{"formula": "LuMnSb", "sg": "R3m, #160", "xc": "r2SCAN", "largest atomic magnetic moment [μB]": 3.32, "absolute DOS spin polarization at EF [%]": 98}